Task: estimate the PBE result for orthorhombic InAlO3 (Imma) (-2% (010) biaxial strain).
Answer: elastic strain energy 11.14 meV atom⁻¹ and mean in-plane normal stress in the tension-positive convention -8.526 GPa

Task: estimate the PBE result for Y4MnCuTi2O12 (P-1) (-1.5% biaxial strain in the (001) plane).
Answer: highest spin magnetic moment among all atomic sites 3.603 μ_B, elastic strain energy 4.586 meV atom⁻¹ and mean in-plane normal stress in the tension-positive convention -3.950 GPa

Task: estimate the r2SCAN+D3(BJ) result for monoclinic Ti4Se5Te3 (Pm).
Answer: heat of formation -0.99 eV/atom

Task: estimate the WC result for hexagonal Ta4Nb2C3N3 (P-62m).
Answer: DOS within ~0.4 eV of E_F 0.489 states/eV per atom